Calculated properties

r2SCAN predicts that BiAsN (C2/m) has a r2SCAN gap without the coupling of 0.22 eV.